At the r²SCAN + SOC level, positive charge carriers (holes) in AgHgPS4 (Pc, No. 7) shows a largest ratio of power factor to scattering time at 300 K of 5.3 ×10¹⁰ W/(m K² s), a largest ratio of power factor to scattering time at 600 K of 12 ×10¹⁰ W/(m K² s) and a largest ratio of power factor to scattering time at 900 K of 17 ×10¹⁰ W/(m K² s).